- N_O defect in a-In-Ga-Zn-O with a cation ratio of In:Ga:Zn = 2:1:3, at an O site originally bonded to In at 2.10 Å, In at 2.10 Å, Zn at 2.17 Å, In at 2.26 Å: HISS (remark: a learned potential made the glass; not checked against measurements, and a related check on crystals missed; one site in one model) (+1/-1) charge transition level below the CBM 0.85 eV, (+1/-1) charge transition level above the VBM 2.34 eV
- wurtzite AlN co-doped with Li (2.08% of cation sites) and Ti (4.17% of cation sites), stress-free, one quasi-random Al45Ti2LiN48 cell, single domain: LDA (remark: the same calculation in r2SCAN+rVV10 missed its lab check) piezoelectric charge constant d33 7.5 pm/V, piezoelectric charge constant d31 -3.0 pm/V, piezoelectric charge constant d15 -3.0 pm/V, clamped-film piezoelectric coefficient d33,f along c 5.39 pm/V
- isolated F⁰–Cd⁰ atom pair, lowest electronic state found, relative to the separate atoms: scalar-relativistic r²SCAN (remark: not checked against measurements) interaction energy ΔE_int at 1.1 Å 41.12 eV, interaction energy ΔE_int at 1.2 Å 24.20 eV, interaction energy ΔE_int at 1.3 Å 13.35 eV, interaction energy ΔE_int at 1.4 Å 6.523 eV, interaction energy ΔE_int at 1.5 Å 2.322 eV, interaction energy ΔE_int at 1.6 Å -0.190 eV
- S at the Σ5 (210)[001] symmetric tilt grain boundary in fcc Ag, one solute atom per 0.75 nm²: RPBE (remark: the same calculation in r2SCAN missed its lab check) lowest segregation energy, referenced to a substitutional site in bulk Ag (negative values favour segregation) -0.51 eV
- wurtzite Al0.67Sc0.33N with 16.7% Y on the cation sublattice, (0001) film at -3% biaxial strain, one quasi-random Al24Sc16Y8N48 cell: r²SCAN+rVV10 average effective coordination number of Al 4.0, mean bond distance of Al to its bonded neighbours 1.903 Å, average effective coordination number of Sc 4.0, mean bond distance of Sc to its bonded neighbours 2.077 Å, average effective coordination number of Y 4.0, mean bond distance of Y to its bonded neighbours 2.206 Å
- low-density non-crystalline InGaZnO4 (mass density 5.53 g/cm³), O atom (bonded to 4 In at 2.10 to 2.33 Å), defect-free, quenched sample 8: r²SCAN with semicore states (remark: such values missed their lab check; a learned potential made the glass) electric quadrupole coupling constant C_Q of the O-17 nucleus 2.12 MHz
- bare β-Si3N4 (0001) surface, surface N atom (bonded to 2 Si, and to O of the adsorbate; 0.2 Å below the adsorbate-free surface's top heavy atom) beside reacted O3 (split into O (on Si) and O2 (on N and Si)), coverage 0.67 per nm²: r²SCAN ΔSCF on r²SCAN+rVV10 geometries (remark: its lab check passed, but had no case like this; the surface is metastable, as it has a lower form; other products may be lower) initial-state contribution to the substrate-referenced nitrogen 1s binding-energy shift 2.80 eV
- bare Co(0001), ordered monolayer of the carboxylic acid C9H18O2 (R-COOH → RCOO* + ½ H2, R = octyl), 3.81 molecules per nm², 1 per cell: optB88-vdW on rev-vdW-DF2 geometries (remark: not checked against measurements; noisy by about 0.05 eV) work function of the surface without the monolayer 5.23 eV